First-principles data

amorphous In-Zn mixed oxide with a molar In-to-Zn ratio of 5:1, O atom (bonded to 3 In and 1 Zn; 3.16 Å from the defect) at interstitial H (charge -1; as H on metal; nearest metals In at 1.9 Å, In at 2.3 Å, Zn at 2.6 Å, Zn at 2.9 Å and In at 3.2 Å) | LAK on r2SCAN geometries (remark: such values missed their lab check; a learned potential made the glass; usually not the lowest form at this charge) | ¹⁷O C_Q 1.42 MHz
low-density amorphous structure of InGaZnO<sub>4</sub> at 4.75 grams per cubic centimetre, O atom (bonded to 2 In and 1 Zn at 1.93 to 2.06 Å), sample 4, generated by quenching, no defect introduced | r2SCAN with semicore states (remark: such values missed their lab check; a learned potential made the glass) | ¹⁷O C_Q 5.65 MHz
amorphous 3:1:1 indium-gallium-zinc oxide, O atom (bonded to 4 In; 2.91 Å from the defect) at an O vacancy holding one H (charge +1; as H on metal; the missing O was bonded to 3 In; nearest metals In at 2.1 Å, In at 2.1 Å, In at 2.1 Å, Ga at 3.5 Å and In at 3.8 Å) | HSE06 on r2SCAN geometries (remark: such values missed their lab check; a learned potential made the glass) | ¹⁷O C_Q -1.49 MHz
amorphous 2:1:2 indium-gallium-zinc oxide, O atom (neighbours Ga at 1.87 Å (which has 4 O), Ga at 1.88 Å (4 O), Zn at 2.16 Å (5 O); 1.51 Å from the defect) at an O vacancy (charge +2; the missing O was bonded to 2 In, 1 Ga and 1 Zn; nearest metals Zn at 1.9 Å, Ga at 2.0 Å, In at 2.4 Å, In at 2.6 Å and Ga at 3.3 Å) | LAK on r2SCAN geometries (remark: such values missed their lab check; a learned potential made the glass) | ¹⁷O C_Q 5.19 MHz | asymmetry η<sub>Q</sub> of the quadrupole coupling tensor 0.64
amorphous In-Ga-Zn oxide (In:Ga:Zn = 2:1:1), O atom (bonded to 1 Ga and 2 Zn at 1.85 to 2.00 Å), defect-free, quenched sample 2 | DFT-r2SCAN (remark: such values missed their lab check; a learned potential made the glass) | ¹⁷O C_Q 5.74 MHz | asymmetry η<sub>Q</sub> of the quadrupole coupling tensor 0.47
amorphous In-Ga-Zn oxide (In:Ga:Zn = 3:1:2), O atom (bonded to 4 In; to 3 In without the defect; 2.58 Å from the defect) at an O vacancy holding one H (charge +1; as H on metal; the missing O was bonded to 3 In; nearest metals In at 2.0 Å, In at 2.0 Å, In at 2.2 Å, Ga at 3.5 Å and Zn at 3.7 Å) | LAK on r2SCAN geometries (remark: such values missed their lab check; a learned potential made the glass) | ¹⁷O C_Q 2.52 MHz